Compound	Symmetry	Method	Result
CsTmCdBr6	P312	r2SCAN+rVV10	closest Tm–Br contact distance 2.75 Å; closest Cd–Br contact distance 2.78 Å; closest Cs–Br contact distance 3.56 Å
CrFeNi6	P4/mmm	DFT (r2SCAN)	minimum Ni–Ni interatomic distance 2.47 Å; closest Fe–Ni contact distance 2.48 Å; closest Cr–Ni contact distance 2.50 Å
Na3Nd2YS6	C2/m	DFT (r2SCAN)	closest Y–S contact distance 2.76 Å; closest Nd–S contact distance 2.84 Å; closest Na–S contact distance 2.92 Å
Rb3Fe2Cl9	P-3m1	r2SCAN+U+rVV10	closest Fe–Cl contact distance 2.28 Å; closest Rb–Cl contact distance 3.44 Å
Y2Sc2Sn2O	I4/mmm	DFT (r2SCAN)	closest Sc–O contact distance 2.18 Å; closest Y–O contact distance 2.78 Å; closest Sc–Sn contact distance 3.07 Å
SrIn2As2O7	R32	DFT (r2SCAN)	closest As–O contact distance 1.78 Å; closest In–O contact distance 1.96 Å; closest Sr–O contact distance 2.58 Å
IrSiS	P2_1	DFT (r2SCAN)	closest Si–S contact distance 2.27 Å; closest Ir–Si contact distance 2.31 Å; closest Ir–S contact distance 2.34 Å
CsPt4O8	R-3m	DFT (r2SCAN)	closest Pt–O contact distance 2.03 Å; closest Cs–O contact distance 3.14 Å
FrHfCl14	P1	r2SCAN+rVV10	minimum Cl–Cl interatomic distance 2.01 Å; closest Hf–Cl contact distance 2.40 Å; closest Fr–Cl contact distance 3.51 Å
SrCo2Al5	Immm	DFT (r2SCAN)	closest Co–Al contact distance 2.25 Å; closest Sr–Co contact distance 3.37 Å
LaPd4In2	I4/mmm	DFT (r2SCAN)	minimum Pd–Pd interatomic distance 2.76 Å; closest Pd–In contact distance 2.86 Å; closest La–Pd contact distance 2.89 Å
ScMnGa	P63/mmc	DFT (r2SCAN)	closest Mn–Ga contact distance 2.58 Å; closest Sc–Mn contact distance 3.00 Å
TiV8W3	P3m1	DFT (r2SCAN)	minimum V–V interatomic distance 2.44 Å; closest V–W contact distance 2.84 Å; closest Ti–V contact distance 2.88 Å
YCmO4	R-3m	DFT (r2SCAN)	closest curium–oxygen separation 2.19 Å; closest Y–O contact distance 2.36 Å
CsCl2	I4/mmm	r2SCAN+rVV10	minimum Cl–Cl interatomic distance 2.19 Å; closest Cs–Cl contact distance 3.41 Å
Fe3GaAs	P-6m2	DFT (r2SCAN)	closest Fe–Ga contact distance 2.34 Å; minimum Fe–Fe interatomic distance 2.44 Å; closest Fe–As contact distance 2.45 Å
FeGeOTe	P4/nmm	DFT (r2SCAN)	closest Fe–O contact distance 2.05 Å; closest Ge–Te contact distance 2.82 Å
MgAu4Al	C2/m	DFT (r2SCAN)	closest Au–Al contact distance 2.64 Å; closest Mg–Au contact distance 2.79 Å
LiLaSb2	P4/nmm	r2SCAN+rVV10	closest Li–Sb contact distance 2.80 Å; minimum Sb–Sb interatomic distance 3.08 Å; closest La–Sb contact distance 3.29 Å
TiMnPt2	P4/mmm	DFT (r2SCAN)	closest Mn–Pt contact distance 2.74 Å; closest Ti–Pt contact distance 2.74 Å
Mn2VGe	Fm-3m	DFT (r2SCAN)	closest Mn–Ge contact distance 2.62 Å; closest Mn–V contact distance 2.62 Å
MgMn2(PO4)2	Amm2	r2SCAN+U	closest P–O contact distance 1.50 Å; closest Mg–O contact distance 2.00 Å; closest Mn–O contact distance 2.06 Å
La2ZnSi3	Fmmm	DFT (r2SCAN)	minimum Si–Si interatomic distance 2.37 Å; closest Zn–Si contact distance 2.37 Å; closest La–Si contact distance 3.23 Å
Ni12GaGe3	P4/mmm	DFT (r2SCAN)	closest Ni–Ge contact distance 2.48 Å; minimum Ni–Ni interatomic distance 2.49 Å; closest Ni–Ga contact distance 2.50 Å
YNi2Cu3	P6/mmm	DFT (r2SCAN)	minimum Cu–Cu interatomic distance 2.45 Å; closest Ni–Cu contact distance 2.45 Å; closest Y–Ni contact distance 2.83 Å
BaPdAuZn	R3m	DFT (r2SCAN)	closest Pd–Zn contact distance 2.62 Å; closest Au–Zn contact distance 2.68 Å; closest Ba–Pd contact distance 3.31 Å
Cu3Cr(PO4)4	Pm	DFT (r2SCAN)	closest P–O contact distance 1.50 Å; closest Cu–O contact distance 1.83 Å; closest Cr–O contact distance 1.89 Å
Sr2Rh3Ge	R-3m	DFT (r2SCAN)	closest Rh–Ge contact distance 2.62 Å; closest Sr–Rh contact distance 3.00 Å
LaScGe	I4/mmm	DFT (r2SCAN)	closest Sc–Ge contact distance 2.92 Å; closest La–Ge contact distance 3.24 Å
K2H2P2O6·2H2O	P2_1/c	DFT (r2SCAN)	closest H–O contact distance 0.97 Å; closest P–O contact distance 1.50 Å; closest K–O contact distance 2.78 Å
Tl2Ag2TiS4	P42/mcm	r2SCAN+rVV10	closest Ti–S contact distance 2.29 Å; closest Ag–S contact distance 2.53 Å; closest Tl–S contact distance 3.27 Å
YAgO	Cmce	DFT (r2SCAN)	closest Y–O contact distance 2.23 Å; minimum Ag–Ag interatomic distance 2.76 Å